HSE06-D3(BJ)//r²SCAN+rVV10 predicts that the etch step (*C)2(*CH)CH + H(g) → (*C)2CH2 + *CH• (H• breaking the C-C dimer bond) on diamond(100)-(2×1), with one H on each dimer atom (1.01 nm² cell) (remark: not checked against measurements) has an E_ads of the reactant prior to reaction (more negative = stronger binding) of 0.00 eV and an E(product) − E(separated reactants) of -0.65 eV. DD-PBE0 on HSE06 geometries gives the complex formed by an In-for-Sn substitution and H at an interstitial site (In_Sn–H_i) in rutile O2Sn (space group P42/mnm) (charge +1, spin 1/2, about C1 symmetry, nucleus: Sn with 6 O at 2.04 to 2.09 Å, 4.91 Å from the atom with the most spin) a local spin population from Voronoi analysis of 0.000 electrons. PBEsol on r²SCAN geometries gives vacancy-assisted Pt migration in hexagonal C2SiTi3 (space group P63/mmc) (on the Si sublattice, in a pair with one Si vacancy) (remark: the same calculation in r2SCAN missed its lab check; diffusion in real samples may be far faster) an activation energy of diffusion with equilibrium vacancies, referenced to bulk Si of 3.17 eV. RPBE gives the Al_Ta substitutional defect at the (10-12) twin boundary in WC-type TaN (areal solute density 1/0.69 nm⁻²) (remark: not checked against measurements) an effect of solute on work of separation, per solute atom, Rice-Wang (positive = cohesion-enhancing, negative = embrittling), ground-state solute site on either fracture surface of -1.70 eV. HSE06 on r²SCAN geometries gives a Ga atom (bonded to 4 O; 3.43 Å from the defect) at an O vacancy with one H 2.2 Å away (charge -1; as H on metal; the missing O was bonded to 2 In and 1 Zn; the metals nearest to the vacant site are Zn at 1.7 Å, In at 2.0 Å, In at 2.4 Å, Zn at 2.9 Å and Ga at 3.5 Å) in amorphous In-Ga-Zn oxide (In:Ga:Zn = 2:1:2) (remark: such values missed their lab check; a learned potential made the glass; metals trap two of the electrons, and in HSE06 such forms are almost never as stable as charge +1) a gallium-71 quadrupolar coupling C_Q of 15.5 MHz. DFT-r2SCAN predicts that wurtzite ZnO doped with 8.33% Cd on the cation sites ((0001) film, +2% epitaxial strain, one Zn44Cd4O48 SQS supercell, single-domain state) (remark: not checked against measurements) has an e33 piezoelectric coefficient of 1.62 C/m2, an e31 piezoelectric coefficient of -0.48 C/m2, an e15 piezoelectric coefficient of -0.42 C/m2 and an effective thin-film piezoelectric coefficient e31,f of -1.47 C/m2. G0W0@ωB97X-D3(BJ)//ωB97X-D3(BJ) gives gaseous SnH3(NHtBu) (name: (tert-butylamido)trihydridotin) a binding energy of occupied level 1 counted down from the HOMO, degenerate levels counted once of 8.7 eV. r²SCAN+rVV10//rev-vdW-DF2 gives CH3CH2CH2N(CH3)CH3 adsorbed on Al/Cu-terminated θ-CuAl2(101) (remark: the same calculation in rev-vdW-DF2 missed its lab check) an adsorption energy, with more negative values meaning stronger binding of -1.38 eV and a formation energy relative to CH4(g), NH3(g) and H2(g) of 2.96 eV.